Calculated properties

Crystal; Case; Method; Remark; Result
Re_Ti in a-Ti38B25N37; mean value over the sites sampled; RPBE on r2SCAN geometries; "not checked against measurements; a learned potential made the glass; the electronic state varies in some hops; sites were chosen for an easy hop of the host's atom"; "hopping barrier to a neighbouring vacant Ti site 2.13 eV; activation energy offset from titanium self-diffusion by vacancy hopping (migration energy difference minus vacancy binding energy) 1.09 eV"
Pt on Ti's site in amorphous Ti38B25N37; mean over sites; RPBE on r2SCAN geometries; "not checked against measurements; a learned potential made the glass; sites were chosen for an easy hop of the host's atom"; hopping barrier to a neighbouring vacant Ti site 0.84 eV